With TASK, we obtain for an O vacancy with added 2 H near the interface of amorphous HfO2 on amorphous SiO2 (model 2) (0.3 Å into the amorphous HfO2 from interface 1) (remark: one site in one model; a metastable level in HSE06; the passivant doesn't stay bonded at the defect; includes a wider rearrangement of the stack; an unsure charge correction; its depth differs with its charge; the same calculation in HSE06 missed its lab check) a thermodynamic transition level ε(+3/+2) relative to the valence band maximum of amorphous HfO2 of 0.52 eV.